Calculated properties

| Formula | Space group | Functional | Elastic constant C44 [GPa] | Poisson's ratio (Hill average) | Longitudinal speed of sound in a polycrystal [km/s] | Transverse speed of sound in a polycrystal [km/s] | Elastic Debye temperature [K] |
|---|---|---|---|---|---|---|---|
| Hg₃MgSSe₃ | P3m1, trigonal | LDA | 8.53 | 0.410 | 3.441 | 1.341 | 152.3 |